Simulation summary

Ge6Si (C2/m), phosphorus at the germanium position (site 4 of 6), 1 in every 36 substituted; r2SCAN meta-GGA (remark: doubtful); energy of substitution: 0.6 eV
ordered In0.8Ga0.2Sb (Cm), lead at the indium position (site 3 of 4), 1 in every 12 substituted; RPBE (remark: doubtful: it includes the strain energy of another functional's geometry); energy of substitution: 0.9 eV